Calculated properties

## In–O bond in gas-phase InO
CCSD(T)//ωB97X-D3(BJ) results
remark: not checked against measurements
bond dissociation energy at 0 K: 3.29 eV

## dissociation of ZnCl(OH) into Zn(OH) and Cl in the gas phase
r²SCAN-D4//ωB97X-D3(BJ) results
remark: not checked against measurements
bond dissociation energy at 0 K: 4.45 eV

## the gas-phase dissociation CF2ICF2I → CF2ICF2 + I, parent molecule: tetrafluoro-1,2-diiodoethane
B2GP-PLYP-D3(BJ)//ωB97X-D3(BJ) results
remark: not checked against measurements
bond dissociation energy at 0 K: 2.09 eV

## dissociation of RhCl₂Br into RhClBr and Cl in the gas phase
ωB97M-V//ωB97X-D3(BJ) results
remark: not checked against measurements; a ground state's spin is unsure
bond dissociation energy at 0 K: 2.03 eV

## gas-phase dissociation Ta(O)Me → TaMe + O
ωB97M-V//ωB97X-D3(BJ) results
remark: not checked against measurements; spin-contaminated
bond dissociation energy at 0 K: 7.81 eV

## the gas-phase dissociation GaCl3(SMe2) → GaCl3 + Me2S
PBE0-D3(BJ)//ωB97X-D3(BJ) results
remark: not checked against measurements
bond dissociation energy at 0 K: 1.20 eV

## gas-phase Co(CO)₃ fragmentation yielding Co(CO)₂ and CO
r²SCAN-D4//ωB97X-D3(BJ) results
remark: not checked against measurements; the double hybrid and the other functionals disagree
bond dissociation energy at 0 K: 1.74 eV

## gas-phase dissociation PdCpF → PdCp + F
PBE0-D3(BJ)//ωB97X-D3(BJ) results
remark: not checked against measurements; a ground state's spin is unsure; a structure keeps a stray imaginary mode
bond dissociation energy at 0 K: 3.72 eV

## gas-phase dissociation PbMe2 → PbMe + CH3
PBE0-D3(BJ)//ωB97X-D3(BJ) results
remark: not checked against measurements
bond dissociation energy at 0 K: 1.84 eV

## the gas-phase dissociation Si(NEtMe)(OMe)3 → Si(OMe)3 + NEtMe
PBE0-D3(BJ)//ωB97X-D3(BJ) results
remark: not checked against measurements
bond dissociation energy at 0 K: 4.13 eV

## dissociation of NbH₄ into NbH₃ and H in the gas phase
r²SCAN-D4//ωB97X-D3(BJ) results
remark: not checked against measurements; a structure keeps a stray imaginary mode
bond dissociation energy at 0 K: 2.70 eV

## gas-phase dissociation TeCl(NHMe) → Te(NHMe) + Cl
B2GP-PLYP-D3(BJ)//ωB97X-D3(BJ) results
remark: not checked against measurements
bond dissociation energy at 0 K: 2.70 eV

## dissociation of WCl₂Br into WCl₂ and Br in the gas phase
B2GP-PLYP-D3(BJ)//ωB97X-D3(BJ) results
remark: not checked against measurements; a ground state's spin is unsure
bond dissociation energy at 0 K: 3.92 eV

## the gas-phase dissociation GaCl2(OCH2CF3) → GaCl2 + OCH2CF3
B2GP-PLYP-D3(BJ)//ωB97X-D3(BJ) results
remark: not checked against measurements
bond dissociation energy at 0 K: 3.86 eV

## gas-phase dissociation InMe2(tBu) → InMe2 + tBu
PBE0-D3(BJ)//ωB97X-D3(BJ) results
remark: not checked against measurements
bond dissociation energy at 0 K: 2.01 eV

## gas-phase dissociation InCl3(py) → InCl2(py) + Cl, py: pyridine
B2GP-PLYP-D3(BJ)//ωB97X-D3(BJ) results
remark: not checked against measurements
bond dissociation energy at 0 K: 4.00 eV

## the gas-phase dissociation SiMe3(nBu) → SiMe2(nBu) + CH3
ωB97M-V//ωB97X-D3(BJ) results
remark: not checked against measurements
bond dissociation energy at 0 K: 4.04 eV

## dissociation of AlOBr into AlO and Br in the gas phase
B2GP-PLYP-D3(BJ)//ωB97X-D3(BJ) results
remark: not checked against measurements
bond dissociation energy at 0 K: 3.87 eV

## dissociation of SiOClBr into SiOCl and Br in the gas phase
CCSD(T)//ωB97X-D3(BJ) results
remark: not checked against measurements
bond dissociation energy at 0 K: 3.58 eV

## gas-phase dissociation InHMeCl → InMeCl + H
CCSD(T)//ωB97X-D3(BJ) results
remark: not checked against measurements
bond dissociation energy at 0 K: 2.91 eV

## gas-phase dissociation TeMe(SH) → Te(SH) + CH3
ωB97M-V//ωB97X-D3(BJ) results
remark: not checked against measurements
bond dissociation energy at 0 K: 2.17 eV

## gas-phase dissociation CoCp(C2H4)2 → CoCp(C2H4) + C2H4
r²SCAN-D4//ωB97X-D3(BJ) results
remark: not checked against measurements; the double hybrid and the other functionals disagree
bond dissociation energy at 0 K: 1.06 eV

## the gas-phase dissociation BCl2(SMe) → BCl2 + SMe
CCSD(T)//ωB97X-D3(BJ) results
remark: not checked against measurements
bond dissociation energy at 0 K: 4.43 eV

## gas-phase dissociation SnMe2(OMe) → SnMe2 + OCH3
ωB97M-V//ωB97X-D3(BJ) results
remark: not checked against measurements
bond dissociation energy at 0 K: 2.20 eV

## gas-phase dissociation InCl(OEt) → InCl + OEt
ωB97M-V//ωB97X-D3(BJ) results
remark: not checked against measurements; a structure keeps a stray imaginary mode
bond dissociation energy at 0 K: 0.98 eV

## the gas-phase dissociation CHFCl2 → CHFCl + Cl
B2GP-PLYP-D3(BJ)//ωB97X-D3(BJ) results
remark: not checked against measurements
bond dissociation energy at 0 K: 3.31 eV

## dissociation of GeOI₂ into GeOI and I in the gas phase
CCSD(T)//ωB97X-D3(BJ) results
remark: not checked against measurements
bond dissociation energy at 0 K: 2.05 eV

## gas-phase dissociation MoCp2(OH)2 → MoCp(OH)2 + Cp
B2GP-PLYP-D3(BJ)//ωB97X-D3(BJ) results
remark: not checked against measurements; a ground state's spin is unsure
bond dissociation energy at 0 K: 2.84 eV

## dissociation of C₂H₅Br into C₂H₅ and Br in the gas phase, parent molecule: bromoethane
r²SCAN-D4//ωB97X-D3(BJ) results
remark: not checked against measurements
bond dissociation energy at 0 K: 2.82 eV

## gas-phase dissociation GaMe(SMe) → GaMe + SMe
PBE0-D3(BJ)//ωB97X-D3(BJ) results
remark: not checked against measurements
bond dissociation energy at 0 K: 1.89 eV

## gas-phase dissociation SiMeI2 → SiI2 + CH3
CCSD(T)//ωB97X-D3(BJ) results
remark: not checked against measurements
bond dissociation energy at 0 K: 2.08 eV

## gas-phase Ru(CO)₄ fragmentation yielding Ru(CO)₃ and CO
r²SCAN-D4//ωB97X-D3(BJ) results
remark: not checked against measurements
bond dissociation energy at 0 K: 1.88 eV